Computed values

tetragonal Mo$_8$Ni (I4/mmm) by MACE-MPA-0 (machine-learned potential) → bulk modulus B$_0$ 261 GPa
hexagonal Ta$_4$SiC$_2$P (P-6m2) by GGA-PBEsol → average DOS within approximately ±0.2 eV of the Fermi level 0.287 states/eV per atom
RbKNaSb (P-6m2) by r²SCAN → bulk modulus B$_0$ 15 GPa
monoclinic C$_3$Si$_7$ (Cm), (001) biaxial strain, ε = +1.6% by GFN1-xTB (tight binding) → average DOS within approximately ±0.2 eV of the Fermi level 0.045 states/eV per atom, strain-induced change in total energy 5.816 meV per atom, mean biaxial stress (tension positive) 3.927 GPa
orthorhombic Cu$_2$ZrTe$_3$ (Imm2) by HSE → CBM effective mass 0.69 m₀
tetragonal PbCdF$_4$ (P4/mmm), P = 10 GPa by mBEEF → CBM effective mass 0.48 m₀
orthorhombic Al$_2$PAs (Pmn2$_1$), uniaxial ε_[010] = +2.4%, ε$_⊥$ = 0 by OFR2 → CBM effective mass 0.33 m₀
tetragonal La$_2$W (I4/mmm) by LDA → average DOS within approximately ±0.2 eV of the Fermi level 1.284 states/eV per atom, mean carrier speed at the Fermi energy 3.304 10⁵ m/s
rhombohedral Hg$_3$Mg$_4$S$_3$Te$_4$ (R3m) by HLE16 (remark: doubtful: the gap is so narrow that the bands may be inverted) → CBM effective mass 0.19 m₀
tetragonal Sr$_2$RhH$_5$ (I4mm) by PBEsol+DMFT → maximum dynamically screened moment of a d shell in the paramagnetic state 0.042 μ_B, highest instantaneous on-site magnetic moment of the d electrons 1.015 μ_B
triclinic BaCaZnSe$_3$ (P1), P1 chemical order, 67% hetero-pairs by GGA-PBEsol → direction-averaged hole mass m$_h$ (harmonic mean) 0.446 m₀, relative energy E$_{rel}$ (reference: Cmcm ordering) 86.79 meV per atom
layered perovskite Sr$_2$RuO$_4$ (I4/mmm), P = 15 GPa by MS2 → average DOS within approximately ±0.2 eV of the Fermi level 0.440 states/eV per atom